When melt-quenched amorphous Ge₄₇Sb₂₁Te₃₂ (at.%) is calculated with r2SCAN with HSE06's shift (remark: a learned potential made the glass; this method failed a lab check: Tauc gap, between like materials), the theoretical Tauc-plot optical bandgap is 0.381 eV.
We ran r2SCAN with HSE06's shift on amorphous Hf52Nb22Ti15Al11 oxide (remark: a learned potential made the glass) and found that its theoretical Tauc-plot optical bandgap is 4.338 eV and its n at 633 nm is 2.143.
We ran r2SCAN with HSE06's shift on melt-quenched amorphous Ge₂₀As₈Te₇₂ (at.%) (remark: a learned potential made the glass; this method failed a lab check: Tauc gap, between like materials) and found that its theoretical Tauc-plot optical bandgap is 0.650 eV.
We ran r2SCAN with HSE06's shift on melt-quenched amorphous Ge₂₇Te₄₆Se₂₇ (at.%) (remark: a learned potential made the glass; this method failed a lab check: Tauc gap, between like materials) and found that its theoretical Tauc-plot optical bandgap is 0.889 eV.
When melt-quenched amorphous Nb₂O₅–Ga₂O₃–Ta₂O₅ (71 mol% Nb₂O₅, 19 mol% Ga₂O₃, 10 mol% Ta₂O₅) is calculated with r2SCAN with HSE06's shift (remark: a learned potential made the glass), the theoretical Tauc-plot optical bandgap is 4.152 eV and the n at 633 nm is 2.137.
When melt-quenched amorphous Si₀.₈₆Al₀.₁₄O₀.₂₂N₁.₁₄ is calculated with r2SCAN with HSE06's shift (remark: a learned potential made the glass), the theoretical Tauc-plot optical bandgap is 4.679 eV and the n at 633 nm is 1.979.
When melt-quenched amorphous Ge₄₃Si₂₀Se₃₇ (at.%) is calculated with r2SCAN with HSE06's shift (remark: a learned potential made the glass; this method failed a lab check: Tauc gap, between like materials), the theoretical Tauc-plot optical bandgap is 0.899 eV.
When melt-quenched amorphous Ta₂O₅–La₂O₃–PbO (44.9 mol% Ta₂O₅, 24.6 mol% La₂O₃, 30.5 mol% PbO) is calculated with r2SCAN with HSE06's shift (remark: a learned potential made the glass), the theoretical Tauc-plot optical bandgap is 4.212 eV and the n at 633 nm is 2.123.
We ran r2SCAN with HSE06's shift on amorphous Ge40S60 (remark: a learned potential made the glass; this method failed a lab check: Tauc gap, between like materials) and found that its theoretical Tauc-plot optical bandgap is 1.690 eV.
When melt-quenched amorphous WO₃-doped In₂O₃ (21.4 mol% WO₃) is calculated with r2SCAN with HSE06's shift (remark: a learned potential made the glass), the theoretical Tauc-plot optical bandgap is 2.833 eV and the n at 633 nm is 2.114.
We ran r2SCAN with HSE06's shift on amorphous B58Si20Al16P6 oxide (remark: a learned potential made the glass) and found that its theoretical Tauc-plot optical bandgap is 7.558 eV and its n at 633 nm is 1.483.
When melt-quenched amorphous TiO₂–Nb₂O₅–Bi₂O₃–SiO₂ (71.2 mol% TiO₂, 14.1 mol% Nb₂O₅, 8.6 mol% Bi₂O₃, 6.1 mol% SiO₂) is calculated with r2SCAN with HSE06's shift (remark: a learned potential made the glass), the theoretical Tauc-plot optical bandgap is 3.875 eV and the n at 633 nm is 2.334.
We ran r2SCAN with HSE06's shift on melt-quenched amorphous Ge₁₅Sb₁₀Te₇₅ (at.%) (remark: a learned potential made the glass; this method failed a lab check: Tauc gap, between like materials) and found that its theoretical Tauc-plot optical bandgap is 0.513 eV.
When melt-quenched amorphous Si₀.₇₈Y₀.₂₂O₀.₃₇N₁.₀₁ is calculated with r2SCAN with HSE06's shift (remark: a learned potential made the glass), the theoretical Tauc-plot optical bandgap is 4.424 eV and the n at 633 nm is 2.025.
When melt-quenched amorphous Si₀.₇₉B₀.₁₁Al₀.₁O₁.₄₅N₀.₃ is calculated with r2SCAN with HSE06's shift (remark: a learned potential made the glass), the theoretical Tauc-plot optical bandgap is 5.623 eV and the n at 633 nm is 1.554.
When melt-quenched amorphous Ta₂O₅–SiO₂ (78.6 mol% Ta₂O₅, 21.4 mol% SiO₂) is calculated with r2SCAN with HSE06's shift (remark: a learned potential made the glass), the theoretical Tauc-plot optical bandgap is 4.742 eV and the n at 633 nm is 2.039.
When melt-quenched amorphous Sb₃₅Te₄₂Se₂₃ (at.%) is calculated with r2SCAN with HSE06's shift (remark: a learned potential made the glass; this method failed a lab check: Tauc gap, between like materials), the theoretical Tauc-plot optical bandgap is 0.869 eV.
When amorphous As24Sn15Ge7Te54 is calculated with r2SCAN with HSE06's shift (remark: a learned potential made the glass; this method failed a lab check: Tauc gap, between like materials), the theoretical Tauc-plot optical bandgap is 0.470 eV.
We ran r2SCAN with HSE06's shift on melt-quenched amorphous Si₀.₆₈Ca₀.₂₅Zr₀.₀₇O₁.₆₂N₀.₀₉ (remark: a learned potential made the glass) and found that its theoretical Tauc-plot optical bandgap is 5.673 eV and its n at 633 nm is 1.620.
We ran r2SCAN with HSE06's shift on melt-quenched amorphous ZrO₂–Al₂O₃ (87 mol% ZrO₂, 13 mol% Al₂O₃) (remark: a learned potential made the glass) and found that its theoretical Tauc-plot optical bandgap is 5.222 eV and its n at 633 nm is 2.106.
We ran r2SCAN with HSE06's shift on melt-quenched amorphous HfO₂–Al₂O₃ (74.2 mol% HfO₂, 25.8 mol% Al₂O₃) (remark: a learned potential made the glass) and found that its theoretical Tauc-plot optical bandgap is 5.630 eV and its n at 633 nm is 1.979.
We ran r2SCAN with HSE06's shift on melt-quenched amorphous Sb₅₃Te₂₂Se₇S₁₈ (at.%) (remark: a learned potential made the glass; this method failed a lab check: Tauc gap, between like materials) and found that its theoretical Tauc-plot optical bandgap is 0.669 eV.
When amorphous Si50Al34P16 oxide is calculated with r2SCAN with HSE06's shift (remark: a learned potential made the glass), the theoretical Tauc-plot optical bandgap is 6.705 eV and the n at 633 nm is 1.516.
When melt-quenched amorphous In₅Ge₃₄Te₆₁ (at.%) is calculated with r2SCAN with HSE06's shift (remark: a learned potential made the glass; this method failed a lab check: Tauc gap, between like materials), the theoretical Tauc-plot optical bandgap is 0.436 eV.
When amorphous Al84Y16 oxide is calculated with r2SCAN with HSE06's shift (remark: a learned potential made the glass), the theoretical Tauc-plot optical bandgap is 5.929 eV and the n at 633 nm is 1.740.
We ran r2SCAN with HSE06's shift on amorphous Hf33Ta30Al27La10 oxide (remark: a learned potential made the glass) and found that its theoretical Tauc-plot optical bandgap is 4.976 eV and its n at 633 nm is 2.015.
We ran r2SCAN with HSE06's shift on melt-quenched amorphous TiO₂–Al₂O₃–Nb₂O₅ (55.1 mol% TiO₂, 22.5 mol% Al₂O₃, 22.5 mol% Nb₂O₅) (remark: a learned potential made the glass) and found that its theoretical Tauc-plot optical bandgap is 4.171 eV and its n at 633 nm is 2.159.
We ran r2SCAN with HSE06's shift on melt-quenched amorphous In₂O₃-SnO₂ (molar ratio 39.9:60.1) (remark: a learned potential made the glass) and found that its theoretical Tauc-plot optical bandgap is 2.084 eV and its n at 633 nm is 2.115.
When amorphous As26S74 is calculated with r2SCAN with HSE06's shift (remark: a learned potential made the glass; this method failed a lab check: Tauc gap, between like materials), the theoretical Tauc-plot optical bandgap is 2.121 eV.
When melt-quenched amorphous Ge₃₆Sb₃₂S₃₂ (at.%) is calculated with r2SCAN with HSE06's shift (remark: a learned potential made the glass; this method failed a lab check: Tauc gap, between like materials), the theoretical Tauc-plot optical bandgap is 0.442 eV.
When amorphous Ta69Ti19Sr12 oxide is calculated with r2SCAN with HSE06's shift (remark: a learned potential made the glass), the theoretical Tauc-plot optical bandgap is 4.522 eV and the n at 633 nm is 2.097.
When melt-quenched amorphous SiO₂–BaO–Y₂O₃ (55.5 mol% SiO₂, 39.8 mol% BaO, 4.7 mol% Y₂O₃) is calculated with r2SCAN with HSE06's shift (remark: a learned potential made the glass), the theoretical Tauc-plot optical bandgap is 6.150 eV and the n at 633 nm is 1.675.